Calculated properties

1. In2Sn2Te3 in R-3m: vdW-DF-cx enthalpy of formation -0.20 eV/atom
2. NbMo3N2 in P4mm: PBEsol enthalpy of formation -0.63 eV/atom
3. V2CrFe in Fm-3m: PBEsol enthalpy of formation -0.19 eV/atom
4. CaLu3CO3 in Pm-3m: r²SCAN enthalpy of formation -2.59 eV/atom
5. CsRbMgGeTe4 in C2: r2SCAN+rVV10 enthalpy of formation -0.85 eV/atom
6. wurtzite SiC: r2SCAN+rVV10 enthalpy of formation -0.32 eV/atom; vs measured: SiC (phase not stated): formation enthalpy -15 kcal/mol (298 K)
7. K2LaAg(BO3)2 in P2_1/c: r²SCAN enthalpy of formation -2.41 eV/atom
8. DySF in P4/nmm: r2SCAN+rVV10 enthalpy of formation -3.44 eV/atom